Simulation summary

crystal & symmetry & case & method & remark & formation energy E_f [eV] \\
\hline
Ca₂NCl (calcium nitride chloride) & P6₃/mmc, #194 & neutral Cl on the N site, 32-site supercell, all Δμ = 0 relative to the elemental phases & r2SCAN+D4 & - & 1.40 \\
MnMg₅S₆ & C2/m, #12 & neutral missing Mg atom (site 2 of 3), 36-site supercell, all Δμ = 0 relative to the elemental phases & DFT-LDA & doubtful: it includes the strain energy of another functional's geometry & 3.38 \\
Zr₃C₂Si & P6₃/mmc, #194 & neutral missing Si atom, 36-site supercell, all Δμ = 0 relative to the elemental phases & GGA-PBEsol & - & 2.24 \\
In₂Ag₃Au₃ & P3m1, #156 & neutral missing In atom (next to 3 Ag and 6 In), 32-site supercell, all Δμ = 0 relative to the elemental phases & GGA-PBEsol & - & -0.12 \\
Al₉Ru₂Y₃ & Immm, #71 & neutral missing Al atom (10-fold site), 42-site supercell, all Δμ = 0 relative to the elemental phases & r²SCAN & - & 2.12 \\
In₂Pt₄HfSc & P6̄m2, #187 & neutral missing Hf atom, 32-site supercell, all Δμ = 0 relative to the elemental phases & PET-MAD-S 1.6 (machine-learned potential) & - & 4.00 \\
HgGa2S2Se2 & C2 & neutral Ga vacancy (site 2 of 2), 35-atom cell, from the pure elements & PET-OMat-S (machine-learned potential) & - & 3.30 \\
AuTi₁₀Sb₅ & C2, #5 & neutral missing Sb atom (next to 10 Ti), 32-site supercell, all Δμ = 0 relative to the elemental phases & optPBE-vdW & doubtful: it includes the strain energy of another functional's geometry & 3.55 \\
PdPtTi₂ & Cmmm, #65 & neutral Pt on the Ti site, 32-site supercell, all Δμ = 0 relative to the elemental phases & r²SCAN & - & -0.36 \\
Pd₉TaY₂ & P4/mmm, #123 & neutral missing Y atom, 24-site supercell, all Δμ = 0 relative to the elemental phases & GGA-PBEsol & - & 5.48 \\
Ti₄C₃O & Cmmm, #65 & neutral missing C atom (site 1 of 2), 32-site supercell, all Δμ = 0 relative to the elemental phases & HSE & doubtful: it includes the strain energy of another functional's geometry & 2.26 \\
ZrTiGe4O12 & C2 & neutral O vacancy (site 2 of 6), 36-atom cell, from the pure elements & DFT-LDA & doubtful: it includes the strain energy of another functional's geometry & 4.84 \\